Calculated properties

amorphous indium gallium zinc oxide with an atomic ratio of In:Ga:Zn = 1:3:2, O atom (bonded to 2 Ga and 1 Zn at 1.82 to 1.98 Å), sample 8, generated by quenching, no defect introduced by LAK on r2SCAN geometries (remark: such values missed their lab check; a learned potential made the glass) => quadrupole coupling C_Q of ¹⁷O 4.94 MHz